DFT results

crystal & symmetry & case & functional & remark & surface energy per unit area [J/m²] \\
\hline
CaY$_{2}$Cu$_{6}$ & P6/mmm, no. 191 & (10$\bar{1}$0) facet, slab thickness = 6.3 Å & PET-MAD-S 1.6 (machine-learned potential) & - & 1.4 \\
Ti$_{3}$Cu$_{2}$Al$_{4}$ & C2/m, no. 12 & (001) facet, slab thickness = 13.5 Å & DFT (LDA) & doubtful: it includes the strain energy of another functional's geometry & 1.9 \\